Sc5As2S (Pnma) / r²SCAN / ΔHf: -1.35 eV/atom
MoCr2C2 (Cmcm) / r²SCAN / ΔHf: 0.07 eV/atom
In4GeTe4 (I-4) / r2SCAN+rVV10 / ΔHf: -0.37 eV/atom
SrPtZn (Pnma) / r²SCAN / ΔHf: -0.77 eV/atom
IrCu3 (P63/mcm) / r²SCAN / ΔHf: 0.11 eV/atom
Cu(NO3)2 (copper(II) nitrate) (Cmc21) / r2SCAN+U / ΔHf: -0.47 eV/atom [lab value: Cu(NO3)2 (orthorhombic): formation enthalpy -302.9 kJ/mol]
Ca4Re25 (I-43m) / r²SCAN / ΔHf: 0.14 eV/atom
KHf2N3 (P-3m1) / r²SCAN / ΔHf: -1.63 eV/atom
VO2Cl (vanadium dioxide chloride) (P4/n) / r2SCAN+rVV10 / ΔHf: -2.13 eV/atom [lab value: VO2Cl (phase not stated): formation enthalpy -776.6 kJ/mol (298 K)]
SrAl3Ge (P4/mmm) / r²SCAN / ΔHf: -0.29 eV/atom
Na2Ge(OH)6 (sodium hexahydroxogermanate) (R-3) / r2SCAN+rVV10 / ΔHf: -1.46 eV/atom
BaNi2P4 (Fddd) / r²SCAN / ΔHf: -0.73 eV/atom